Relaxed structures from a DFT study of these cases:
- a 2-atom Zn cluster on Ru(0001), with a full layer of H in fcc hollows
- a single Zn adatom on Ru(0001), with a full layer of H in fcc hollows
- a 3-atom Zn cluster on Ru(0001), with a full layer of H in fcc hollows
- a 4-atom Zn cluster on Ru(0001), with a full layer of H in fcc hollows
- a 5-atom Zn cluster on Ru(0001), with a full layer of H in fcc hollows
- a 6-atom Zn cluster on Ru(0001), with a full layer of H in fcc hollows

They can include metastable forms and reference structures, such as a clean host or a free molecule. Learned potentials proposed many of the starting structures, and made any amorphous part.

A slab (H16Ru64Zn), relaxed in r2SCAN+rVV10 with the first 32 atoms held:
81
Lattice="10.788 0 0 -5.394 9.3427 0 0 0 25.9" pbc="T T F"
Ru -0.002 1.559 2
Ru 2.695 1.559 2
Ru 5.392 1.559 2
Ru 8.089 1.559 2
Ru -1.35 3.894 2
Ru 1.347 3.894 2
Ru 4.044 3.894 2
Ru 6.741 3.894 2
Ru -2.699 6.23 2
Ru -0.002 6.23 2
Ru 2.695 6.23 2
Ru 5.392 6.23 2
Ru -4.047 8.566 2
Ru -1.35 8.566 2
Ru 1.347 8.566 2
Ru 4.044 8.566 2
Ru 1.347 0.78 4.126
Ru 4.044 0.78 4.126
Ru 6.741 0.78 4.126
Ru 9.438 0.78 4.126
Ru -0.002 3.116 4.126
Ru 2.695 3.116 4.126
Ru 5.392 3.116 4.126
Ru 8.089 3.116 4.126
Ru -1.35 5.452 4.126
Ru 1.347 5.452 4.126
Ru 4.044 5.452 4.126
Ru 6.741 5.452 4.126
Ru -2.699 7.787 4.126
Ru -0.002 7.787 4.126
Ru 2.695 7.787 4.126
Ru 5.392 7.787 4.126
Ru 0 1.559 6.234
Ru 2.692 1.558 6.234
Ru 5.393 1.56 6.217
Ru 8.087 1.56 6.217
Ru -1.349 3.897 6.234
Ru 1.345 3.892 6.233
Ru 4.04 3.897 6.234
Ru 6.74 3.893 6.217
Ru -2.7 6.234 6.234
Ru -0.005 6.232 6.233
Ru 2.697 6.232 6.233
Ru 5.391 6.234 6.234
Ru -4.049 8.567 6.225
Ru -1.354 8.565 6.234
Ru 1.345 8.564 6.234
Ru 4.045 8.564 6.234
Ru 4.065 0.795 8.329
Ru 6.739 0.783 8.337
Ru 9.412 0.795 8.328
Ru -0.004 3.126 8.346
Ru 2.694 3.125 8.345
Ru 5.393 3.116 8.336
Ru 8.086 3.116 8.337
Ru -1.344 5.448 8.346
Ru 4.035 5.448 8.346
Ru 6.739 5.426 8.329
Ru 1.345 5.453 8.336
Ru 0.004 7.784 8.346
Ru 2.686 7.784 8.346
Ru 1.345 0.827 8.37
Ru -2.661 7.765 8.369
Ru 5.351 7.765 8.37
H 5.396 0.01 9.377
H 8.083 0.011 9.377
H 2.803 0.067 9.388
H 10.675 0.066 9.386
H 1.344 2.339 9.407
H 4.052 2.339 9.377
H 6.739 2.338 9.371
H 9.427 2.339 9.377
H -0.008 4.671 9.385
H 2.698 4.672 9.384
H 5.395 4.665 9.377
H 8.084 4.666 9.377
H 6.738 6.883 9.388
H -1.351 7.009 9.407
H 1.345 7.015 9.385
H 4.041 7.01 9.407
Zn -4.047 8.566 10.428

A slab (H16Ru64Zn), relaxed in r2SCAN+rVV10 with the first 32 atoms held:
81
Lattice="10.788 0 0 -5.394 9.3427 0 0 0 25.9" pbc="T T F"
Ru -0.002 1.559 2
Ru 2.695 1.559 2
Ru 5.392 1.559 2
Ru 8.089 1.559 2
Ru -1.35 3.894 2
Ru 1.347 3.894 2
Ru 4.044 3.894 2
Ru 6.741 3.894 2
Ru -2.699 6.23 2
Ru -0.002 6.23 2
Ru 2.695 6.23 2
Ru 5.392 6.23 2
Ru -4.047 8.566 2
Ru -1.35 8.566 2
Ru 1.347 8.566 2
Ru 4.044 8.566 2
Ru 1.347 0.78 4.126
Ru 4.044 0.78 4.126
Ru 6.741 0.78 4.126
Ru 9.438 0.78 4.126
Ru -0.002 3.116 4.126
Ru 2.695 3.116 4.126
Ru 5.392 3.116 4.126
Ru 8.089 3.116 4.126
Ru -1.35 5.452 4.126
Ru 1.347 5.452 4.126
Ru 4.044 5.452 4.126
Ru 6.741 5.452 4.126
Ru -2.699 7.787 4.126
Ru -0.002 7.787 4.126
Ru 2.695 7.787 4.126
Ru 5.392 7.787 4.126
Ru -0.002 1.556 6.233
Ru 2.693 1.56 6.234
Ru 5.392 1.557 6.218
Ru 8.092 1.56 6.233
Ru -1.353 3.896 6.233
Ru 1.349 3.896 6.233
Ru 4.043 3.898 6.234
Ru 6.741 3.898 6.234
Ru -2.702 6.228 6.234
Ru -0.002 6.227 6.234
Ru 2.698 6.228 6.234
Ru 5.392 6.23 6.226
Ru -4.05 8.564 6.234
Ru -1.349 8.567 6.218
Ru 1.345 8.567 6.218
Ru 4.046 8.565 6.234
Ru 1.347 0.79 8.345
Ru 4.045 0.78 8.336
Ru 6.739 0.78 8.337
Ru 9.436 0.79 8.345
Ru -0.003 3.116 8.338
Ru 2.687 3.111 8.345
Ru 5.392 3.089 8.329
Ru 8.096 3.111 8.346
Ru -1.342 5.448 8.346
Ru 1.338 5.448 8.346
Ru -2.676 7.802 8.329
Ru -0.002 7.789 8.337
Ru 2.671 7.801 8.329
Ru 4.005 5.43 8.37
Ru 6.778 5.43 8.369
Ru 5.392 7.832 8.369
H -0.003 0.004 9.405
H 2.705 0.003 9.378
H 5.392 0.002 9.371
H 8.079 0.002 9.378
H 1.348 2.337 9.385
H 4.047 2.329 9.378
H 6.736 2.33 9.378
H 9.435 2.337 9.386
H 5.389 4.548 9.386
H -2.697 4.672 9.405
H -0.002 4.676 9.386
H 2.693 4.673 9.405
H -1.346 7.016 9.378
H 1.342 7.017 9.378
H -3.94 7.072 9.386
H 3.934 7.071 9.386
Zn 5.394 6.23 10.436

A slab (H16Ru64Zn), relaxed in RPBE with the first 32 atoms held:
81
Lattice="10.788 0 0 -5.394 9.3427 0 0 0 25.9" pbc="T T F"
Ru -0.002 1.559 2
Ru 2.695 1.559 2
Ru 5.392 1.559 2
Ru 8.089 1.559 2
Ru -1.35 3.894 2
Ru 1.347 3.894 2
Ru 4.044 3.894 2
Ru 6.741 3.894 2
Ru -2.699 6.23 2
Ru -0.002 6.23 2
Ru 2.695 6.23 2
Ru 5.392 6.23 2
Ru -4.047 8.566 2
Ru -1.35 8.566 2
Ru 1.347 8.566 2
Ru 4.044 8.566 2
Ru 1.347 0.78 4.126
Ru 4.044 0.78 4.126
Ru 6.741 0.78 4.126
Ru 9.438 0.78 4.126
Ru -0.002 3.116 4.126
Ru 2.695 3.116 4.126
Ru 5.392 3.116 4.126
Ru 8.089 3.116 4.126
Ru -1.35 5.452 4.126
Ru 1.347 5.452 4.126
Ru 4.044 5.452 4.126
Ru 6.741 5.452 4.126
Ru -2.699 7.787 4.126
Ru -0.002 7.787 4.126
Ru 2.695 7.787 4.126
Ru 5.392 7.787 4.126
Ru 0.002 1.556 6.284
Ru 2.691 1.556 6.284
Ru 5.394 1.56 6.262
Ru 8.087 1.56 6.262
Ru -1.349 3.896 6.281
Ru 1.347 3.892 6.28
Ru 4.042 3.895 6.281
Ru 6.741 3.892 6.262
Ru -2.699 6.235 6.284
Ru -0.004 6.231 6.281
Ru 2.698 6.232 6.28
Ru 5.393 6.235 6.284
Ru -4.047 8.566 6.269
Ru -1.355 8.564 6.284
Ru 1.347 8.564 6.281
Ru 4.048 8.564 6.284
Ru 4.059 0.789 8.423
Ru 6.741 0.783 8.43
Ru 9.423 0.789 8.423
Ru -0.002 3.123 8.438
Ru 2.696 3.123 8.438
Ru 5.395 3.115 8.43
Ru 8.087 3.115 8.43
Ru -1.344 5.448 8.438
Ru 4.037 5.448 8.438
Ru 6.741 5.434 8.424
Ru 1.347 5.452 8.431
Ru 0.005 7.784 8.438
Ru 2.688 7.784 8.438
Ru 1.347 0.814 8.468
Ru -2.67 7.771 8.468
Ru 5.363 7.771 8.468
H 5.398 0.011 9.486
H 8.083 0.011 9.486
H 2.812 0.069 9.502
H 10.67 0.069 9.502
H 1.347 2.337 9.514
H 4.055 2.338 9.486
H 6.74 2.337 9.485
H 9.427 2.338 9.486
H -0.005 4.671 9.496
H 2.698 4.671 9.496
H 5.397 4.663 9.486
H 8.084 4.663 9.486
H 6.741 6.874 9.503
H -1.351 7.009 9.515
H 1.347 7.012 9.496
H 4.044 7.009 9.515
Zn -4.047 8.566 10.724

A slab (H16Ru64Zn), relaxed in PBEsol with the first 32 atoms held:
81
Lattice="10.788 0 0 -5.394 9.3427 0 0 0 25.9" pbc="T T F"
Ru -0.002 1.559 2
Ru 2.695 1.559 2
Ru 5.392 1.559 2
Ru 8.089 1.559 2
Ru -1.35 3.894 2
Ru 1.347 3.894 2
Ru 4.044 3.894 2
Ru 6.741 3.894 2
Ru -2.699 6.23 2
Ru -0.002 6.23 2
Ru 2.695 6.23 2
Ru 5.392 6.23 2
Ru -4.047 8.566 2
Ru -1.35 8.566 2
Ru 1.347 8.566 2
Ru 4.044 8.566 2
Ru 1.347 0.78 4.126
Ru 4.044 0.78 4.126
Ru 6.741 0.78 4.126
Ru 9.438 0.78 4.126
Ru -0.002 3.116 4.126
Ru 2.695 3.116 4.126
Ru 5.392 3.116 4.126
Ru 8.089 3.116 4.126
Ru -1.35 5.452 4.126
Ru 1.347 5.452 4.126
Ru 4.044 5.452 4.126
Ru 6.741 5.452 4.126
Ru -2.699 7.787 4.126
Ru -0.002 7.787 4.126
Ru 2.695 7.787 4.126
Ru 5.392 7.787 4.126
Ru 0 1.559 6.226
Ru 2.692 1.558 6.226
Ru 5.393 1.56 6.209
Ru 8.087 1.56 6.209
Ru -1.349 3.897 6.226
Ru 1.345 3.892 6.225
Ru 4.04 3.897 6.226
Ru 6.74 3.893 6.209
Ru -2.7 6.234 6.226
Ru -0.005 6.232 6.225
Ru 2.697 6.232 6.225
Ru 5.391 6.234 6.226
Ru -4.049 8.567 6.217
Ru -1.354 8.565 6.226
Ru 1.345 8.564 6.226
Ru 4.045 8.564 6.226
Ru 4.065 0.795 8.315
Ru 6.739 0.783 8.323
Ru 9.412 0.795 8.314
Ru -0.004 3.126 8.331
Ru 2.694 3.125 8.331
Ru 5.393 3.116 8.322
Ru 8.086 3.116 8.323
Ru -1.344 5.448 8.332
Ru 4.035 5.448 8.332
Ru 6.739 5.426 8.315
Ru 1.345 5.453 8.322
Ru 0.004 7.784 8.332
Ru 2.686 7.784 8.332
Ru 1.345 0.827 8.355
Ru -2.661 7.765 8.355
Ru 5.351 7.765 8.356
H 5.396 0.01 9.364
H 8.083 0.011 9.364
H 2.803 0.067 9.374
H 10.675 0.066 9.372
H 1.344 2.339 9.393
H 4.052 2.339 9.363
H 6.739 2.338 9.358
H 9.427 2.339 9.364
H -0.008 4.671 9.371
H 2.698 4.672 9.371
H 5.395 4.665 9.363
H 8.084 4.666 9.364
H 6.738 6.883 9.374
H -1.351 7.009 9.393
H 1.345 7.015 9.371
H 4.041 7.01 9.393
Zn -4.047 8.566 10.414

A slab (H16Ru64Zn2), relaxed in r2SCAN+rVV10 with the first 32 atoms held:
82
Lattice="10.788 0 0 -5.394 9.3427 0 0 0 25.9" pbc="T T F"
Ru -0.002 1.559 2
Ru 2.695 1.559 2
Ru 5.392 1.559 2
Ru 8.089 1.559 2
Ru -1.35 3.894 2
Ru 1.347 3.894 2
Ru 4.044 3.894 2
Ru 6.741 3.894 2
Ru -2.699 6.23 2
Ru -0.002 6.23 2
Ru 2.695 6.23 2
Ru 5.392 6.23 2
Ru -4.047 8.566 2
Ru -1.35 8.566 2
Ru 1.347 8.566 2
Ru 4.044 8.566 2
Ru 1.347 0.78 4.126
Ru 4.044 0.78 4.126
Ru 6.741 0.78 4.126
Ru 9.438 0.78 4.126
Ru -0.002 3.116 4.126
Ru 2.695 3.116 4.126
Ru 5.392 3.116 4.126
Ru 8.089 3.116 4.126
Ru -1.35 5.452 4.126
Ru 1.347 5.452 4.126
Ru 4.044 5.452 4.126
Ru 6.741 5.452 4.126
Ru -2.699 7.787 4.126
Ru -0.002 7.787 4.126
Ru 2.695 7.787 4.126
Ru 5.392 7.787 4.126
Ru -0.003 1.563 6.241
Ru 2.695 1.557 6.224
Ru 5.394 1.563 6.241
Ru 8.089 1.562 6.233
Ru -1.342 3.893 6.231
Ru 1.343 3.895 6.225
Ru 4.047 3.895 6.225
Ru 6.733 3.893 6.231
Ru -2.699 6.223 6.236
Ru -0.004 6.226 6.218
Ru 2.695 6.227 6.245
Ru 5.394 6.226 6.218
Ru -4.046 8.566 6.215
Ru -1.351 8.566 6.214
Ru 1.348 8.563 6.236
Ru 4.042 8.563 6.236
Ru 4.043 0.75 8.332
Ru 1.348 0.75 8.332
Ru 6.75 0.778 8.344
Ru 9.429 0.778 8.343
Ru 2.695 3.08 8.299
Ru 8.09 3.111 8.338
Ru -1.365 5.458 8.336
Ru 6.756 5.458 8.335
Ru -2.698 7.792 8.335
Ru -0.011 7.796 8.331
Ru 2.696 7.823 8.338
Ru 5.401 7.795 8.331
Ru -0.011 3.109 8.395
Ru 5.403 3.109 8.395
Ru 1.351 5.461 8.385
Ru 4.04 5.461 8.384
H 8.089 0.006 9.402
H 1.274 2.23 9.394
H 4.116 2.228 9.393
H -1.336 2.347 9.4
H 6.727 2.347 9.401
H -2.699 4.685 9.381
H -0.028 4.701 9.441
H 5.42 4.698 9.442
H -4.042 7.008 9.372
H -1.355 7.009 9.372
H 1.274 7.011 9.368
H 4.115 7.012 9.368
H -2.698 9.341 9.39
H -0.006 9.332 9.376
H 5.397 9.332 9.375
H 2.693 5.529 9.531
Zn 1.501 3.914 10.532
Zn 3.899 3.908 10.531

A slab (H16Ru64Zn2), relaxed in r2SCAN+rVV10 with the first 32 atoms held:
82
Lattice="10.788 0 0 -5.394 9.3427 0 0 0 25.9" pbc="T T F"
Ru -0.002 1.559 2
Ru 2.695 1.559 2
Ru 5.392 1.559 2
Ru 8.089 1.559 2
Ru -1.35 3.894 2
Ru 1.347 3.894 2
Ru 4.044 3.894 2
Ru 6.741 3.894 2
Ru -2.699 6.23 2
Ru -0.002 6.23 2
Ru 2.695 6.23 2
Ru 5.392 6.23 2
Ru -4.047 8.566 2
Ru -1.35 8.566 2
Ru 1.347 8.566 2
Ru 4.044 8.566 2
Ru 1.347 0.78 4.126
Ru 4.044 0.78 4.126
Ru 6.741 0.78 4.126
Ru 9.438 0.78 4.126
Ru -0.002 3.116 4.126
Ru 2.695 3.116 4.126
Ru 5.392 3.116 4.126
Ru 8.089 3.116 4.126
Ru -1.35 5.452 4.126
Ru 1.347 5.452 4.126
Ru 4.044 5.452 4.126
Ru 6.741 5.452 4.126
Ru -2.699 7.787 4.126
Ru -0.002 7.787 4.126
Ru 2.695 7.787 4.126
Ru 5.392 7.787 4.126
Ru -0.005 1.561 6.233
Ru 2.696 1.561 6.233
Ru 5.391 1.561 6.231
Ru 8.088 1.561 6.232
Ru -1.353 3.894 6.232
Ru 1.345 3.892 6.235
Ru 4.043 3.894 6.232
Ru 6.739 3.896 6.222
Ru -2.701 6.23 6.232
Ru -0.002 6.231 6.222
Ru 2.693 6.231 6.222
Ru 5.393 6.231 6.232
Ru -4.049 8.564 6.233
Ru -1.354 8.568 6.235
Ru 1.346 8.566 6.222
Ru 4.045 8.568 6.235
Ru 1.345 0.781 8.338
Ru 4.036 0.777 8.345
Ru 6.739 0.753 8.331
Ru 9.443 0.777 8.346
Ru 0.003 3.113 8.346
Ru 2.687 3.113 8.345
Ru -1.327 5.467 8.331
Ru 1.345 5.454 8.339
Ru 4.018 5.467 8.33
Ru -2.7 7.796 8.345
Ru -0.002 7.787 8.339
Ru 2.692 7.787 8.339
Ru 5.39 7.796 8.346
Ru 5.357 3.097 8.362
Ru 8.121 3.098 8.362
Ru 6.739 5.492 8.362
H 2.698 0 9.385
H 10.78 0 9.385
H 6.738 2.239 9.394
H 1.345 2.343 9.385
H 4.051 2.344 9.404
H 9.428 2.343 9.404
H -2.614 4.724 9.394
H 0.002 4.68 9.38
H 2.689 4.681 9.38
H 5.304 4.724 9.392
H -1.343 7.011 9.38
H 1.345 7.01 9.373
H 4.034 7.01 9.38
H 6.738 7 9.404
H 0 9.337 9.38
H 2.691 9.338 9.38
Zn 6.74 3.895 10.416
Zn 6.704 3.921 12.831

A slab (H16Ru64Zn2), relaxed in r2SCAN+rVV10 with the first 32 atoms held:
82
Lattice="10.788 0 0 -5.394 9.3427 0 0 0 25.9" pbc="T T F"
Ru -0.002 1.559 2
Ru 2.695 1.559 2
Ru 5.392 1.559 2
Ru 8.089 1.559 2
Ru -1.35 3.894 2
Ru 1.347 3.894 2
Ru 4.044 3.894 2
Ru 6.741 3.894 2
Ru -2.699 6.23 2
Ru -0.002 6.23 2
Ru 2.695 6.23 2
Ru 5.392 6.23 2
Ru -4.047 8.566 2
Ru -1.35 8.566 2
Ru 1.347 8.566 2
Ru 4.044 8.566 2
Ru 1.347 0.78 4.126
Ru 4.044 0.78 4.126
Ru 6.741 0.78 4.126
Ru 9.438 0.78 4.126
Ru -0.002 3.116 4.126
Ru 2.695 3.116 4.126
Ru 5.392 3.116 4.126
Ru 8.089 3.116 4.126
Ru -1.35 5.452 4.126
Ru 1.347 5.452 4.126
Ru 4.044 5.452 4.126
Ru 6.741 5.452 4.126
Ru -2.699 7.787 4.126
Ru -0.002 7.787 4.126
Ru 2.695 7.787 4.126
Ru 5.392 7.787 4.126
Ru -0.002 1.558 6.229
Ru 2.695 1.56 6.221
Ru 5.391 1.559 6.229
Ru 8.089 1.556 6.233
Ru -1.351 3.895 6.221
Ru 1.348 3.894 6.232
Ru 4.042 3.894 6.232
Ru 6.741 3.895 6.221
Ru -2.699 6.229 6.22
Ru 0.001 6.232 6.234
Ru 2.695 6.228 6.233
Ru 5.389 6.232 6.234
Ru -4.048 8.567 6.231
Ru -1.35 8.567 6.231
Ru 1.344 8.567 6.232
Ru 4.045 8.567 6.232
Ru 6.747 0.777 8.345
Ru 9.43 0.777 8.344
Ru -0.027 3.13 8.331
Ru 5.417 3.13 8.331
Ru 8.089 3.117 8.339
Ru -1.352 5.451 8.339
Ru 1.346 5.46 8.346
Ru 4.043 5.46 8.346
Ru 6.742 5.451 8.338
Ru -2.699 7.76 8.331
Ru 0.005 7.783 8.346
Ru 2.695 7.787 8.338
Ru 5.385 7.783 8.346
Ru 1.312 0.761 8.359
Ru 4.078 0.761 8.357
Ru 2.695 3.154 8.368
H 0.005 0.007 9.401
H 5.383 0.006 9.402
H 8.089 0.008 9.384
H 6.746 2.344 9.38
H 9.432 2.344 9.38
H 1.26 2.387 9.398
H 4.129 2.388 9.396
H -2.699 4.673 9.372
H -0.01 4.674 9.379
H 2.694 4.665 9.405
H 5.401 4.674 9.378
H -1.354 7.002 9.38
H 1.342 7.007 9.386
H 4.047 7.008 9.385
H 6.744 7.001 9.38
H -2.7 9.246 9.384
Zn 2.696 1.564 10.416
Zn 2.782 1.071 12.781

A slab (H16Ru64Zn2), relaxed in RPBE with the first 32 atoms held:
82
Lattice="10.788 0 0 -5.394 9.3427 0 0 0 25.9" pbc="T T F"
Ru -0.002 1.559 2
Ru 2.695 1.559 2
Ru 5.392 1.559 2
Ru 8.089 1.559 2
Ru -1.35 3.894 2
Ru 1.347 3.894 2
Ru 4.044 3.894 2
Ru 6.741 3.894 2
Ru -2.699 6.23 2
Ru -0.002 6.23 2
Ru 2.695 6.23 2
Ru 5.392 6.23 2
Ru -4.047 8.566 2
Ru -1.35 8.566 2
Ru 1.347 8.566 2
Ru 4.044 8.566 2
Ru 1.347 0.78 4.126
Ru 4.044 0.78 4.126
Ru 6.741 0.78 4.126
Ru 9.438 0.78 4.126
Ru -0.002 3.116 4.126
Ru 2.695 3.116 4.126
Ru 5.392 3.116 4.126
Ru 8.089 3.116 4.126
Ru -1.35 5.452 4.126
Ru 1.347 5.452 4.126
Ru 4.044 5.452 4.126
Ru 6.741 5.452 4.126
Ru -2.699 7.787 4.126
Ru -0.002 7.787 4.126
Ru 2.695 7.787 4.126
Ru 5.392 7.787 4.126
Ru -0.003 1.564 6.29
Ru 2.695 1.561 6.274
Ru 5.394 1.564 6.29
Ru 8.089 1.561 6.281
Ru -1.343 3.893 6.279
Ru 1.345 3.894 6.272
Ru 4.045 3.894 6.272
Ru 6.733 3.893 6.279
Ru -2.699 6.224 6.282
Ru -0.003 6.226 6.264
Ru 2.695 6.224 6.299
Ru 5.394 6.226 6.264
Ru -4.047 8.565 6.261
Ru -1.351 8.565 6.261
Ru 1.349 8.563 6.285
Ru 4.042 8.563 6.285
Ru 1.348 0.755 8.425
Ru 4.043 0.754 8.425
Ru 6.749 0.778 8.437
Ru 9.43 0.778 8.437
Ru 2.695 3.09 8.393
Ru 8.089 3.11 8.43
Ru -1.362 5.457 8.427
Ru 6.753 5.457 8.427
Ru -2.699 7.791 8.428
Ru -0.009 7.794 8.423
Ru 2.695 7.82 8.432
Ru 5.399 7.794 8.423
Ru -0.008 3.112 8.496
Ru 5.399 3.111 8.496
Ru 1.351 5.455 8.487
Ru 4.039 5.455 8.487
H 8.089 0.007 9.511
H 1.301 2.234 9.501
H 4.09 2.234 9.502
H -1.339 2.345 9.513
H 6.729 2.345 9.513
H -2.699 4.687 9.486
H -4.04 7.008 9.482
H -1.357 7.008 9.482
H 1.279 7.011 9.484
H 4.112 7.011 9.484
H -2.699 9.338 9.496
H -0.007 9.333 9.486
H 5.398 9.333 9.486
H -0.045 4.709 9.55
H 5.436 4.709 9.55
H 2.695 5.478 9.655
Zn 1.47 3.918 10.789
Zn 3.923 3.916 10.79

A slab (H16Ru64Zn2), relaxed in PBEsol with the first 32 atoms held:
82
Lattice="10.788 0 0 -5.394 9.3427 0 0 0 25.9" pbc="T T F"
Ru -0.002 1.559 2
Ru 2.695 1.559 2
Ru 5.392 1.559 2
Ru 8.089 1.559 2
Ru -1.35 3.894 2
Ru 1.347 3.894 2
Ru 4.044 3.894 2
Ru 6.741 3.894 2
Ru -2.699 6.23 2
Ru -0.002 6.23 2
Ru 2.695 6.23 2
Ru 5.392 6.23 2
Ru -4.047 8.566 2
Ru -1.35 8.566 2
Ru 1.347 8.566 2
Ru 4.044 8.566 2
Ru 1.347 0.78 4.126
Ru 4.044 0.78 4.126
Ru 6.741 0.78 4.126
Ru 9.438 0.78 4.126
Ru -0.002 3.116 4.126
Ru 2.695 3.116 4.126
Ru 5.392 3.116 4.126
Ru 8.089 3.116 4.126
Ru -1.35 5.452 4.126
Ru 1.347 5.452 4.126
Ru 4.044 5.452 4.126
Ru 6.741 5.452 4.126
Ru -2.699 7.787 4.126
Ru -0.002 7.787 4.126
Ru 2.695 7.787 4.126
Ru 5.392 7.787 4.126
Ru -0.003 1.563 6.232
Ru 2.695 1.559 6.219
Ru 5.394 1.563 6.232
Ru 8.089 1.562 6.225
Ru -1.343 3.893 6.224
Ru 1.344 3.893 6.221
Ru 4.046 3.894 6.22
Ru 6.733 3.893 6.224
Ru -2.699 6.224 6.224
Ru -0.003 6.226 6.212
Ru 2.695 6.227 6.236
Ru 5.394 6.226 6.212
Ru -4.046 8.565 6.207
Ru -1.351 8.565 6.207
Ru 1.349 8.563 6.228
Ru 4.041 8.563 6.228
Ru 1.347 0.752 8.317
Ru 4.043 0.752 8.318
Ru 6.75 0.778 8.33
Ru 9.429 0.778 8.33
Ru 2.695 3.079 8.298
Ru 8.089 3.11 8.327
Ru -1.367 5.459 8.321
Ru 6.758 5.459 8.321
Ru -2.699 7.791 8.32
Ru -0.011 7.797 8.317
Ru 2.696 7.822 8.329
Ru 5.401 7.796 8.317
Ru -0.012 3.109 8.378
Ru 5.403 3.109 8.379
Ru 1.35 5.462 8.368
Ru 4.041 5.463 8.368
H 8.089 0.007 9.387
H 1.279 2.222 9.384
H 4.112 2.222 9.384
H -1.341 2.344 9.387
H 6.731 2.344 9.387
H -2.699 4.685 9.365
H -0.046 4.708 9.417
H 5.437 4.707 9.417
H -4.042 7.01 9.358
H -1.356 7.01 9.358
H 1.275 7.015 9.358
H 4.115 7.016 9.358
H -2.699 9.34 9.372
H -0.006 9.333 9.361
H 5.397 9.333 9.361
H 2.695 5.602 9.519
Zn 1.496 3.933 10.505
Zn 3.898 3.93 10.505

A slab (H16Ru64Zn2), relaxed in RPBE with the first 32 atoms held:
82
Lattice="10.788 0 0 -5.394 9.3427 0 0 0 25.9" pbc="T T F"
Ru -0.002 1.559 2
Ru 2.695 1.559 2
Ru 5.392 1.559 2
Ru 8.089 1.559 2
Ru -1.35 3.894 2
Ru 1.347 3.894 2
Ru 4.044 3.894 2
Ru 6.741 3.894 2
Ru -2.699 6.23 2
Ru -0.002 6.23 2
Ru 2.695 6.23 2
Ru 5.392 6.23 2
Ru -4.047 8.566 2
Ru -1.35 8.566 2
Ru 1.347 8.566 2
Ru 4.044 8.566 2
Ru 1.347 0.78 4.126
Ru 4.044 0.78 4.126
Ru 6.741 0.78 4.126
Ru 9.438 0.78 4.126
Ru -0.002 3.116 4.126
Ru 2.695 3.116 4.126
Ru 5.392 3.116 4.126
Ru 8.089 3.116 4.126
Ru -1.35 5.452 4.126
Ru 1.347 5.452 4.126
Ru 4.044 5.452 4.126
Ru 6.741 5.452 4.126
Ru -2.699 7.787 4.126
Ru -0.002 7.787 4.126
Ru 2.695 7.787 4.126
Ru 5.392 7.787 4.126
Ru -0.004 1.56 6.28
Ru 2.697 1.56 6.28
Ru 5.392 1.562 6.281
Ru 8.089 1.562 6.281
Ru -1.353 3.893 6.281
Ru 1.347 3.892 6.282
Ru 4.047 3.893 6.281
Ru 6.741 3.895 6.268
Ru -2.702 6.228 6.282
Ru -0.001 6.231 6.266
Ru 2.694 6.231 6.266
Ru 5.395 6.228 6.282
Ru -4.047 8.563 6.28
Ru -1.352 8.567 6.282
Ru 1.347 8.565 6.266
Ru 4.046 8.567 6.282
Ru 1.347 0.78 8.432
Ru 4.037 0.776 8.438
Ru 6.741 0.758 8.422
Ru 9.444 0.776 8.438
Ru 0.005 3.112 8.438
Ru 2.689 3.112 8.438
Ru -1.331 5.462 8.422
Ru 1.347 5.454 8.431
Ru 4.025 5.462 8.422
Ru -2.699 7.795 8.438
Ru 0.001 7.786 8.431
Ru 2.693 7.786 8.431
Ru 5.392 7.795 8.438
Ru 5.365 3.1 8.465
Ru 8.117 3.1 8.465
Ru 6.741 5.483 8.465
H 2.699 0 9.497
H 10.783 0 9.497
H 6.741 2.224 9.51
H 1.347 2.341 9.496
H 4.051 2.342 9.515
H 9.43 2.342 9.514
H -2.6 4.729 9.51
H 0.005 4.681 9.488
H 2.689 4.681 9.488
H 5.294 4.729 9.51
H -1.34 7.01 9.488
H 1.347 7.009 9.487
H 4.034 7.01 9.488
H 6.741 7 9.515
H 0.002 9.335 9.488
H 2.692 9.335 9.488
Zn 6.741 3.894 10.657
Zn 6.745 3.895 13.203

A slab (H16Ru64Zn2), relaxed in PBEsol with the first 32 atoms held:
82
Lattice="10.788 0 0 -5.394 9.3427 0 0 0 25.9" pbc="T T F"
Ru -0.002 1.559 2
Ru 2.695 1.559 2
Ru 5.392 1.559 2
Ru 8.089 1.559 2
Ru -1.35 3.894 2
Ru 1.347 3.894 2
Ru 4.044 3.894 2
Ru 6.741 3.894 2
Ru -2.699 6.23 2
Ru -0.002 6.23 2
Ru 2.695 6.23 2
Ru 5.392 6.23 2
Ru -4.047 8.566 2
Ru -1.35 8.566 2
Ru 1.347 8.566 2
Ru 4.044 8.566 2
Ru 1.347 0.78 4.126
Ru 4.044 0.78 4.126
Ru 6.741 0.78 4.126
Ru 9.438 0.78 4.126
Ru -0.002 3.116 4.126
Ru 2.695 3.116 4.126
Ru 5.392 3.116 4.126
Ru 8.089 3.116 4.126
Ru -1.35 5.452 4.126
Ru 1.347 5.452 4.126
Ru 4.044 5.452 4.126
Ru 6.741 5.452 4.126
Ru -2.699 7.787 4.126
Ru -0.002 7.787 4.126
Ru 2.695 7.787 4.126
Ru 5.392 7.787 4.126
Ru -0.005 1.561 6.225
Ru 2.696 1.561 6.225
Ru 5.391 1.561 6.223
Ru 8.088 1.561 6.223
Ru -1.353 3.894 6.223
Ru 1.345 3.892 6.226
Ru 4.043 3.894 6.223
Ru 6.739 3.896 6.213
Ru -2.701 6.23 6.223
Ru -0.002 6.231 6.213
Ru 2.693 6.231 6.213
Ru 5.393 6.231 6.224
Ru -4.049 8.564 6.225
Ru -1.354 8.568 6.226
Ru 1.346 8.566 6.213
Ru 4.045 8.568 6.226
Ru 1.345 0.781 8.324
Ru 4.036 0.777 8.331
Ru 6.739 0.753 8.317
Ru 9.443 0.777 8.331
Ru 0.003 3.113 8.331
Ru 2.687 3.113 8.331
Ru 5.357 3.097 8.348
Ru 8.121 3.098 8.348
Ru -1.327 5.467 8.317
Ru 1.345 5.454 8.325
Ru 4.018 5.467 8.316
Ru 6.739 5.492 8.348
Ru -2.7 7.796 8.331
Ru -0.002 7.787 8.325
Ru 2.692 7.787 8.325
Ru 5.39 7.796 8.332
H 2.698 0 9.371
H 10.78 0 9.371
H 6.738 2.239 9.38
H 1.345 2.343 9.371
H 4.051 2.344 9.39
H 9.428 2.343 9.39
H -2.614 4.724 9.38
H 0.002 4.68 9.366
H 2.689 4.681 9.366
H 5.304 4.724 9.378
H -1.343 7.011 9.366
H 1.345 7.01 9.36
H 4.034 7.01 9.366
H 6.738 7 9.39
H 0 9.337 9.366
H 2.691 9.338 9.366
Zn 6.74 3.895 10.403
Zn 6.704 3.921 12.817
